formula	system	method	remark	oxygen-17 quadrupolar coupling C_Q [MHz]
amorphous InGaZnO4 of low density (5.24 g/cm³)	O atom (bonded to 2 In and 1 Ga; 3.50 Å from the defect) at an O vacancy (charge 0; the missing O was bonded to 3 In and 1 Zn; nearest metals In at 1.5 Å, In at 2.0 Å, Zn at 2.8 Å, In at 2.8 Å and In at 3.3 Å)	HSE06 on r2SCAN geometries	such values missed their lab check; a learned potential made the glass	5.60